hydrogen interstitial (H_i) in amorphous In-Zn oxide with In:Zn = 1:5, charge -1, with H bonded to In at 1.77 Å, and 2.62 Å from the nearest O by DFT-r2SCAN (remark: a learned potential made the glass; this method's wavenumbers just missed their lab check) -> maximum harmonic vibrational wavenumber of H 1572 cm^-1, H Bader charge -0.40 e
interstitial H in amorphous InGaZnO4, charge -1, with H bonded to Ga at 1.83 Å, In at 1.88 Å, and 2.54 Å from the nearest O by DFT-r2SCAN (remark: a learned potential made the glass; this method's wavenumbers just missed their lab check) -> maximum harmonic vibrational wavenumber of H 1454 cm^-1, H Bader charge -0.48 e
interstitial H in amorphous Ga-Zn oxide (Ga:Zn = 1:1), charge -1, with H bonded to Ga at 1.55 Å, and 2.68 Å from the nearest O by DFT-r2SCAN (remark: a learned potential made the glass; this method's wavenumbers just missed their lab check) -> maximum harmonic vibrational wavenumber of H 1948 cm^-1, H Bader charge -0.41 e
hydrogen interstitial defect in amorphous In-Ga-Zn oxide of metal composition In:Ga:Zn = 2:3:1, charge -1, with H bonded to In at 1.72 Å, and 2.59 Å from the nearest O by DFT-r2SCAN (remark: a learned potential made the glass; this method's wavenumbers just missed their lab check) -> maximum harmonic vibrational wavenumber of H 1773 cm^-1, H Bader charge -0.33 e
hydrogen interstitial defect in amorphous In-Ga-Zn oxide of metal composition In:Ga:Zn = 1:4:1, charge -1, with H bonded to Ga at 1.55 Å, Zn at 1.71 Å, and 2.22 Å from the nearest O by DFT-r2SCAN (remark: a learned potential made the glass; this method's wavenumbers just missed their lab check) -> maximum harmonic vibrational wavenumber of H 2107 cm^-1, H Bader charge -0.41 e
H_O (one H on an O site) in amorphous In-Ga-Zn oxide with In:Ga:Zn = 1:2:1, charge -1, with H bonded to Ga at 1.55 Å, and 2.70 Å from the nearest O by DFT-r2SCAN (remark: a learned potential made the glass; this method's wavenumbers just missed their lab check) -> maximum harmonic vibrational wavenumber of H 1915 cm^-1, H Bader charge -0.42 e
hydrogen interstitial (H_i) in amorphous In-Zn oxide with In:Zn = 2:1, charge -1, with H bonded to In at 1.81 Å, In at 1.91 Å, and 2.62 Å from the nearest O by DFT-r2SCAN (remark: a learned potential made the glass; this method's wavenumbers just missed their lab check) -> maximum harmonic vibrational wavenumber of H 1630 cm^-1, H Bader charge -0.43 e